{"compound": "Ag3Hg2Ga3Te8", "space_group": "P-4, #81", "method": "r2SCAN+rVV10", "net magnetization [μB per atom]": 0.00}
{"compound": "MgSnO3 (magnesium metastannate)", "space_group": "R3c, #161", "method": "r2SCAN+rVV10", "net magnetization [μB per atom]": 0.00}